First-principles data

DFT-PBEsol predicts that an As-for-Bi substitution (As(Bi)) in Pt₅GaBi (#123) (1 out of 4) has a substitution energy of -0.1 eV.
PBEsol+D3(BJ) predicts that P substituting for S in AgCuHgGeS4 (I-4) (1 in 16) (remark: doubtful: it includes the strain energy of another functional's geometry) has a substitution energy of 1.4 eV.
DFT-HSE06 predicts that a Sn-for-In substitution (Sn(In)) in La₃In₄Ge (#140) (1 out of 16) has a substitution energy of -0.5 eV.
r2SCAN+D3(BJ)-ATM predicts that a Zr-for-La substitution (Zr(La)) in LaYPt₂ (#38) (1 out of 6) has a substitution energy of 0.4 eV.
DFT-r2SCAN gives a P-for-O substitution (P(O)) (site 3 of 4) in hexagonal YGaO₃ (#185) (1 out of 18) a substitution energy of 7.4 eV.
DFT-PBEsol gives a Bi-for-Te substitution (Bi(Te)) (site 1 of 3) in Ca₆SeTe₅ (#12) (1 out of 20) a substitution energy of 2.7 eV.
DFT (LDA) predicts that a Li-for-Zn substitution (Li(Zn)) (site 2 of 2) in CaZn (#194) (1 out of 16) (remark: doubtful: it includes the strain energy of another functional's geometry) has a substitution energy of 0.6 eV.
r2SCAN+SOC predicts that a Zr-for-Sc substitution (Zr(Sc)) in BaScAu (#129) (1 out of 8) has a substitution energy of 0.5 eV.
PET-OMat-S (machine-learned potential) predicts that Nb substituting for Cd in Cu2CdSiSe4 (Pmn21) (1 in 4) has a substitution energy of 1.9 eV.
DFT-r2SCAN predicts that a Na-for-Zr substitution (Na(Zr)) (next to 12 Al, 3 Y and 1 Zr) in YZr₃Al₈ (#156) (1 out of 9) has a substitution energy of 1.5 eV.
TPSS predicts that a Ca-for-In substitution (Ca(In)) in InGaO₃ II (1 out of 6) (remark: doubtful: it includes the strain energy of another functional's geometry) has a substitution energy of -0.9 eV.
DFT-PBEsol gives Ca substituting for Y (site 1 of 3) in Y3Sc2InN6 (C2) (1 in 9) a substitution energy of 2.6 eV.
rev-vdW-DF2 gives a Ru-for-Nb substitution (Ru(Nb)) in 1T-NbS₂ (1 out of 9) (remark: doubtful: it includes the strain energy of another functional's geometry) a substitution energy of 1.8 eV.
r2SCAN+SOC gives a Pb-for-In substitution (Pb(In)) (6-fold site) in Pt₂In₃ (#164) (1 out of 18) (remark: doubtful: it includes the strain energy of another functional's geometry) a substitution energy of 1.4 eV.
PET-OMAD-S (machine-learned potential) gives a Si-for-C substitution (Si(C)) in monoclinic Ag₂CO₃ (1 out of 6) a substitution energy of -3.0 eV.
PET-OMAD-S (machine-learned potential) predicts that Au substituting for Zn in Ti2ZnSb3 (P-4m2) (1 in 4) has a substitution energy of 0.1 eV.
r2SCAN+SOC gives Ge substituting for C (next to 2 Mo, 1 Ti and 3 Zr) in Zr2TiMoC4 (P-1) (1 in 16) (remark: doubtful: it includes the strain energy of another functional's geometry) a substitution energy of 2.5 eV.
DFT-PBEsol gives a Ga-for-Au substitution (Ga(Au)) in CaPd₂Au₄ (#139) (1 out of 16) a substitution energy of -0.6 eV.
PET-OMat-S (machine-learned potential) gives a Ta-for-Ti substitution (Ta(Ti)) in TiMnCu₄Ga₂ (#123) (1 out of 4) a substitution energy of 1.1 eV.
DFT-r2SCAN predicts that B substituting for Si (site 1 of 2) in Ta2MoSi2C5 (P3m1) (1 in 8) has a substitution energy of 1.9 eV.
DFT (LDA) gives a S-for-Se substitution (S(Se)) (next to 3 In and 1 Mg) in MgMnIn₄Se₈ (#160) (1 out of 16) (remark: not the ground state; doubtful: it includes the strain energy of another functional's geometry) a substitution energy of -0.4 eV.
DFT-r2SCAN predicts that a Zn-for-Al substitution (Zn(Al)) (next to 4 Sb) in GaAl₂PSb₂ (#156) (1 out of 18) has a substitution energy of 0.6 eV.
DFT-r2SCAN predicts that a Mo-for-vanadium substitution (Mo(V)) in Ti₄VN₄ (#87) (1 out of 4) (remark: doubtful: it includes the strain energy of another functional's geometry) has a substitution energy of 0.8 eV.
DFT-r2SCAN predicts that a La-for-Ba substitution (La(Ba)) in MgZn2-type BaMg₂ (1 out of 12) has a substitution energy of 0.1 eV.